Simulation summary

Compound & System & Functional & Remark & Point-charge polarization with formal ionic charges [μC cm⁻²] \\
\hline
Ba-substituted perovskite SrTiO$_3$ (4 Ba on Sr sites per 8 formula units) & one quasi-random cell, (110) film at +2% biaxial strain, space group Cc, pseudocubic axes a ≤ b & DFT-PBEsol & not checked against measurements; for one orientation of the dopants; the cell is polar, so this may be a frozen ferroelectric's response; omits the quantum motion that keeps real SrTiO3 non-polar; includes local shifts around the defects & 26.9 \\
Zr-substituted perovskite SrTiO$_3$ (1 Zr on Ti sites per 4 formula units) & (110)-oriented film under +2% biaxial strain, space group P1, pseudocubic setting with a ≤ b & r2SCAN+rVV10 & not checked against measurements; for one orientation of the dopants; the cell is polar, so this may be a frozen ferroelectric's response; omits the quantum motion that keeps real SrTiO3 non-polar; includes local shifts around the defects & 16.6 \\
TiO$_2$ in the rutile structure with Ga on 2 of the Ti sites and 1 O site left vacant in 8 formula units & SnO$_2$-clamped (110) epitaxial film, most stable arrangement identified, space group P1, ideal rutile axis convention with a ≤ b & r2SCAN+rVV10 & not checked against measurements; for one orientation of the dopants; the cell is polar, so this may be a frozen ferroelectric's response; undoped rutile TiO2 comes out much too soft; includes local shifts around the defects & 25.7 \\
TiO$_2$ (rutile phase, 8-f.u. supercell, 1 Ti replaced with Ge) & C2/m phase in a (110) film, misfit strain u$_m$ = +2%, referred to ideal rutile axes a ≤ b & r2SCAN+rVV10 & not checked against measurements; functionals disagree on whether it's polar; for one orientation of the dopants; the soft mode is very sensitive to the pseudopotentials; undoped rutile TiO2 comes out much too soft; includes local shifts around the defects & 0.0 \\
TiO$_2$ (rutile phase, 8-f.u. supercell, 6 Ti replaced with Zr) & SG Cm, 1 SQS cell, unstressed, ideal-rutile axes a ≤ b & DFT-PBEsol & not checked against measurements; the cell is polar, so this may be a frozen ferroelectric's response; undoped rutile TiO2 comes out much too soft; includes local shifts around the defects & 8.6 \\
rutile TiO2 with 1 Ce for Ti in 8 formula units & stress-free, space group Cm, the ideal rutile cell's axes a ≤ b & DFT-PBEsol & not checked against measurements; functionals disagree on how polar it is; the cell is polar, so this may be a frozen ferroelectric's response; undoped rutile TiO2 comes out much too soft; includes local shifts around the defects & 9.7 \\
perovskite SrTiO3 with 1 Hf for Ti in 4 formula units & (001) film clamped to the lattice of SrMoO3, space group P1, pseudocubic axes a ≤ b & DFT (LDA) & not checked against measurements; for one orientation of the dopants; the cell is polar, so this may be a frozen ferroelectric's response; omits the quantum motion that keeps real SrTiO3 non-polar; includes local shifts around the defects & 13.5 \\
rutile-phase TiO$_2$ containing 1 P in place of Ti and 1 N in place of O per 8 formula units & minimum-energy configuration among those examined, no residual stress, sp. gr. P1, rutile parent-cell axes (a ≤ b) & DFT (LDA) & not checked against measurements; the cell is polar, so this may be a frozen ferroelectric's response; undoped rutile TiO2 comes out much too soft; includes local shifts around the defects & 27.2 \\
rutile TiO2 with 2 In for Ti and 2 interstitial Li in 8 formula units & lowest arrangement found, stress-free, space group C2, the ideal rutile cell's axes a ≤ b & DFT-PBEsol & not checked against measurements; the cell is polar, so this may be a frozen ferroelectric's response; undoped rutile TiO2 comes out much too soft; includes local shifts around the defects & 6.2 \\
rutile TiO2 with 1 Al for Ti and 1 interstitial H in 8 formula units & lowest arrangement found, (110) film clamped to the lattice of IrO2, space group P1, the ideal rutile cell's axes a ≤ b & DFT-PBEsol & not checked against measurements; the cell is polar, so this may be a frozen ferroelectric's response; undoped rutile TiO2 comes out much too soft; includes local shifts around the defects & 37.1 \\
TiO$_2$ in the rutile structure with Al on 2 of the Ti sites and 1 O site left vacant in 8 formula units & coherent epitaxial (101) film on SnO$_2$, most stable of the arrangements tested, P1 structure, in the ideal rutile frame & DFT-PBEsol & not checked against measurements; the cell is polar, so this may be a frozen ferroelectric's response; undoped rutile TiO2 comes out much too soft; includes local shifts around the defects & 23.8 \\
Ruddlesden-Popper Sr2TiO4 with 1 La for Sr and 1 Na for Sr in 4 formula units & lowest arrangement found, stress-free, space group Cm, the ideal Ruddlesden-Popper cell's axes a ≤ b & r2SCAN+rVV10 & not checked against measurements; the cell is polar, so this may be a frozen ferroelectric's response; includes local shifts around the defects & 4.2 \\
rutile TiO$_2$ with 1 Gd_Ti and 1 H_i per 8-f.u. cell & minimum-energy configuration among those examined, no residual stress, sp. gr. P1, rutile parent-cell axes (a ≤ b) & DFT (LDA) & not checked against measurements; the cell is polar, so this may be a frozen ferroelectric's response; undoped rutile TiO2 comes out much too soft; includes local shifts around the defects & 17.2 \\
rutile TiO2 with 1 Zr for Ti in 8 formula units & (101) film clamped to the lattice of RuO2, space group P-1, the ideal rutile cell's axes & r2SCAN+rVV10 & not checked against measurements; functionals disagree on whether it's polar; for one orientation of the dopants; undoped rutile TiO2 comes out much too soft; includes local shifts around the defects & 0.0 \\
Ba-substituted perovskite SrTiO$_3$ (1 Ba on Sr sites per 4 formula units) & (110) film clamped to the lattice of SrRuO3, space group Pm, pseudocubic axes a ≤ b & DFT-PBEsol & not checked against measurements; functionals give different space groups; for one orientation of the dopants; the cell is polar, so this may be a frozen ferroelectric's response; omits the quantum motion that keeps real SrTiO3 non-polar; includes local shifts around the defects & 15.6 \\
perovskite SrTiO$_3$ with 1 Sc_Ti and 1 Ta_Ti substitutions in 8 formula units & most favorable arrangement found, cell and ions relaxed, space group Cm (No. 8), referred to pseudo-cubic axes a ≤ b ≤ c & DFT (LDA) & not checked against measurements; functionals give different space groups; the cell is polar, so this may be a frozen ferroelectric's response; omits the quantum motion that keeps real SrTiO3 non-polar; includes local shifts around the defects & 7.8 \\
24-formula-unit anatase TiO$_2$ cell containing 2 La_Ti and 1 oxygen vacancy (V_O) & minimum-energy arrangement among those tried, cell and ions relaxed to zero stress, Pmm2, a ≤ b along the undistorted anatase axes & DFT (LDA) & not checked against measurements; the anatase cell is partly reconstructed; an anion lies between two sites, so this means little; the cell is polar, so this may be a frozen ferroelectric's response; includes local shifts around the defects & 25.4 \\
Ruddlesden-Popper Sr3Ti2O7 with 1 Zr for Ti in 2 formula units & stress-free, space group C2, the ideal Ruddlesden-Popper cell's axes a ≤ b & DFT-PBEsol & not checked against measurements; the cell is polar, so this may be a frozen ferroelectric's response; its symmetry isn't settled; includes local shifts around the defects & 1.7 \\
perovskite SrTiO3 with 4 Ca for Sr in 8 formula units & one quasi-random cell, (001) film clamped to the lattice of SrVO3, space group Pm, pseudocubic axes a ≤ b & r2SCAN+rVV10 & not checked against measurements; the perovskite cell's tilts and polarity may come from its cation order; for one orientation of the dopants; the cell is polar, so this may be a frozen ferroelectric's response; omits the quantum motion that keeps real SrTiO3 non-polar; includes local shifts around the defects & 18.0 \\
rutile-type TiO$_2$ with 1 Al and 1 Ta substituted on the Ti sublattice per 8-formula-unit cell & (110) film at a biaxial strain of +2%, lowest-energy atomic arrangement found, space group P1, ideal rutile basis with a ≤ b & r2SCAN+rVV10 & not checked against measurements; for one orientation of the dopants; the cell is polar, so this may be a frozen ferroelectric's response; undoped rutile TiO2 comes out much too soft; includes local shifts around the defects & 10.7 \\
rutile-phase TiO$_2$ containing 1 Sr in place of Ti and 2 F in place of O per 16 formula units & minimum-energy configuration among those examined, no residual stress, sp. gr. P1, rutile parent-cell axes (a ≤ b) & DFT (LDA) & not checked against measurements; the rutile cell can't hold a distortion that may lower it; the cell is polar, so this may be a frozen ferroelectric's response; undoped rutile TiO2 comes out much too soft; includes local shifts around the defects & 6.9 \\
superlattice of alternating rutile TiO$_2$ and GeO$_2$ layers in the (110) orientation & 1 and 1 cation planes in turn, stress-free, space group Pmmm, the ideal rutile cell's axes a ≤ b & r2SCAN+rVV10 & not checked against measurements; functionals disagree on whether it's polar; undoped rutile TiO2 comes out much too soft & 0.0 \\
rutile TiO$_2$ with 1 Y_Ti and 1 H_i per 16-f.u. cell & minimum-energy configuration among those examined, no residual stress, sp. gr. P1, rutile parent-cell axes (a ≤ b) & DFT-PBEsol & not checked against measurements; the rutile cell can't hold a distortion that may lower it; the cell is polar, so this may be a frozen ferroelectric's response; undoped rutile TiO2 comes out much too soft; includes local shifts around the defects & 9.8 \\
rutile TiO$_2$ with 1 B_Ti and 1 H_i per 8-f.u. cell & minimum-energy configuration among those examined, no residual stress, sp. gr. P1, rutile parent-cell axes (a ≤ b) & r2SCAN+rVV10 & not checked against measurements; the cell is polar, so this may be a frozen ferroelectric's response; undoped rutile TiO2 comes out much too soft; includes local shifts around the defects & 32.5 \\